HSE06 run on interstitial H near the amorphous SiO2/β-Ga2O3(010) interface, 0.0 Å into the β-Ga2O3 from interface 2, bonded to 1 O at charge +1, bonded to 1 Ga at charge -1 (remark: one site in one model; shallow levels aren't counted) finished: stable charge across the gap of β-Ga2O3 = 1 e